DFT results

Compound  Space group  Case  Functional  Result
BiSbSeS₂  Pnma  -  HSE06+D3  total magnetic moment per atom 0.00 μ_B/atom
GeSi₂Te₄S₂  I4̄2d  -  DFT (r2SCAN)  mass density 4.27 g/cm³; ΔE vs. competing phases 56 meV/atom; E_coh per atom 3.37 eV/atom
lithium silver telluride Li₂Ag₉Te₂  P4̄m2  -  DFT (r2SCAN)  ΔHf -0.23 eV/atom
LiCu₃SiTe₄  Pnma  -  DFT (r2SCAN)  volume per atom 24.6 A^3/atom
Zn₄PNCl₂  I4̄2m  -  r²SCAN+rVV10  ΔHf -0.63 eV/atom
Sm₁₂ScPd₁₁AgSn₁₁  Amm2  compare: mixture  BEEF-vdW against the same mixture relaxed again  formation energy from competing phases (BEEF-vdW) 12 meV/atom
trirutile iron(III) tellurate  -  -  hybrid DFT (HSE06)  calculated electronic band gap 3.30 eV
indium gallium selenide InGaSe₃  R3m  -  r²SCAN+rVV10  ΔHf -0.67 eV/atom
hafnium oxysulfide  P4/nmm  -  DFT (r2SCAN)  calculated electronic band gap 1.52 eV
HfTiGe₂SbTe  P4/nmm  -  r²SCAN+rVV10  total magnetic moment per atom 0.00 μ_B/atom
In₅SbAs₂P₂  C2  (110)-oriented surface  r²SCAN+rVV10  surface energy per unit area 0.77 J m⁻²
Pt6CuTe  Fm-3m  -  r²SCAN+rVV10  total magnetic moment per atom 0.00 μ_B/atom
WC-type HfS  P-6m2  (0001) surface  r²SCAN+rVV10  surface energy per unit area 2.05 J m⁻²
Co4Be5Ge  R-3m  -  DFT (r2SCAN)  max. atomic moment 0.93 Bohr magnetons; magnetic polarization J 0.00 T; spin polarization ratio at the Fermi energy (absolute value) 0.00 %; energetic preference for ferromagnetism over the lowest-lying alternative ordering -30 meV per magnetic atom
barium scandium zirconium carbide BaSc₂Zr₂C₃  P2₁/m  -  DFT (PBEsol)  calculated electronic band gap 0.00 eV
manganese indium nitride Mn₂InN  P6₃/mmc  -  DFT (PBEsol)  bulk modulus 164 GPa
Sr₂PdC₆H₃  P3̄c1  -  r²SCAN+rVV10  volume per atom 12.1 A^3/atom
intermetallic ScPdSn  F4̄3m  -  DFT (PBEsol)  modulus of rigidity 33 GPa; modulus of elasticity in tension 89 GPa
bismuth zinc fluoride BiZnF₇  Pmma  -  r²SCAN+rVV10  volume per atom 15.3 A^3/atom
olivine magnesium orthogermanate  -  (100)-oriented surface  r²SCAN+rVV10  valence band maximum below the vacuum level 5.94 eV
LaCo2B2  I4/mmm  -  DFT (r2SCAN)  modulus of rigidity 87 GPa; modulus of elasticity in tension 218 GPa
γ-Nb4N3  I4/mmm  -  DFT (r2SCAN)  volume per atom 11.9 A^3/atom
CsAlTe2  C2/c  -  hybrid DFT (HSE06)  ΔHf -0.99 eV/atom
cobalt nickel germanide Co₃NiGe₄  R3  -  DFT (r2SCAN)  mass density 8.99 g/cm³; E_coh per atom 4.33 eV/atom; electronic DOS g(EF) 0.444 per eV per atom